We ran HSE06 on near-interface oxygen vacancy in a-HfO2/a-In2O3 (d = 5.0 Å from interface 1 into a-In2O3, local coordination 4 × In) (remark: one site in one model; shallow levels aren't counted; the defect moves or rebonds away from this site; a lower structure may be missing) and found that its stable charge q between the valence and conduction band edges of a-In2O3 is 2 e.